Simulation summary

Crystal	Symmetry	measured	Method	Remark	ΔH_f [eV per atom]
SrInSn	P63/mmc, No. 194	-	MACE-MPA-0 (machine-learned potential)	-	-0.5
Sn2HfRuO6	C2/m, No. 12	-	DFT (PBE)	-	-1.6
Pd3As2Se2	C2/m, No. 12	-	optB88-vdW	doubtful: it includes the strain energy of another functional's geometry	-0.2
Sb2CoFeO6	R3, No. 146	-	DFT (PBE)	doubtful: it includes the strain energy of another functional's geometry	-1.2
Cd3HgZnSe5	Cc	-	DFT-LDA	doubtful: it includes the strain energy of another functional's geometry	-0.5
AuBiNF	P3m1, No. 156	-	r²SCAN+D4	doubtful: it includes the strain energy of another functional's geometry	0.1
In3GaP4	R3m	-	r2SCAN meta-GGA	-	-0.4
Cd3ZnS4	Cmmm, No. 65	-	BLYP	doubtful: it includes the strain energy of another functional's geometry	-0.5
beta-MgPd3	-	-	AM05	-	-0.4
HgAlInTe2Se2	C2, No. 5	-	DFT (PBE)	-	-0.5
Y2GaInN4	R3m	-	DFT (PBEsol)	-	-0.9
Pt2SSeTe2	Pm	-	DFT-LDA	doubtful: it includes the strain energy of another functional's geometry	-0.4
SrSnO2	P4mm, No. 99	-	r²SCAN+D3(BJ)	-	-2.2
SiSn	P63/mmc, No. 194	-	revTPSS	doubtful: it includes the strain energy of another functional's geometry	0.3
RbBaVO3	Cmce	-	PBE+U	-	-2.5
SnO2	P21	SnO2 (tetragonal, P42/mnm): formation enthalpy = -580.7 kJ/mol (298 K)	DFT (PBEsol)	-	-1.3